{"compound": "cerussite (PbCO3)", "system": "(001) in-plane biaxial strain of -1%", "method": "HSE06@PBE", "theoretical E_g [eV]": 4.80, "expt.": "unstrained PbCO3 (Pnma): band gap = 4.4 eV"}
{"compound": "Li2MnF6", "space_group": "P4_2/mnm", "method": "PBEsol", "theoretical E_g [eV]": 2.30}
{"compound": "Si5Ge3", "space_group": "P-43m", "system": "at 1 GPa", "method": "LDA (VWN)", "theoretical E_g [eV]": 0.38}
{"compound": "Mg4Al6O12S", "space_group": "I-43m", "method": "PBE0@PBE", "theoretical E_g [eV]": 6.03}
{"compound": "GeC3O8", "space_group": "C2", "system": "+4.5% biaxial strain in the (001) plane", "method": "LDA", "theoretical E_g [eV]": 4.18}
{"compound": "LiAlNb2O6", "space_group": "Pmm2", "method": "PBEsol", "theoretical E_g [eV]": 0.00}
{"compound": "MgH4ZnO4", "space_group": "P2/m", "system": "(100) in-plane biaxial strain of -2.4%", "method": "HSE06@PBE", "theoretical E_g [eV]": 5.23}
{"compound": "Be12Fe", "space_group": "I4/mmm", "method": "LDA", "theoretical E_g [eV]": 0.00}